Simulation summary

We ran r²SCAN on IrInSn (P4/nmm) and found that its volume is 21.4 Å³ per atom. When a solid solution of 40 mol% AlSb in GaSb, Be-doped at a level of 10^19.91 cm⁻³, grown under hydrogen (10^−3 bar, 700 °C, anion share 1) and thermally annealed at 350 °C is calculated with HSE (33% exact exchange) with PBEsol spin-orbit shift, the acceptor level is 0.0184 eV. We ran r²SCAN on In2Hf4N3 (R-3m) and found that its computed band gap is 0.00 eV. When pyrochlore Lu2Ge2O7 (Fd-3m) is calculated with DFT-LDA, the formation energy is -2.97 eV per atom. When magnesium fluorotitanate (R-3) is calculated with GW (G0W0@r²SCAN), the computed band gap is 9.41 eV. We ran B3LYP-D3(BJ) saddle energies with OrbMol vibrations in transition-state theory on SiHMe2(NMe2), 120 °C and found that its log10 of the selectivity for oxide is 10.1. When the (10-12) surface of Ga5Al(BO3)6 (P-3) is calculated with r²SCAN, the surface energy is 1.14 J/m². When copper(I) hexafluoroarsenate (R-3) is calculated with r²SCAN, the formation energy is -2.02 eV per atom. We ran r²SCAN+rVV10 on SmSI-type hafnium chloronitride and found that its net magnetic moment is 0.00 μB per atom. We ran r²SCAN on vaterite-type thulium orthoborate (C2/c) (remark: 4f moments left out) and found that its net magnetic moment is 0.00 μB per atom. We ran r²SCAN on LaSiTe (P2_1/m) (spin-restricted) and found that its formation energy is -1.04 eV per atom. When Si: the Si(001) surface with 2 Ge, 1 Sb and 1 Si added, structure c9624f is calculated with PBEsol, the energy from the start is -0.29 eV.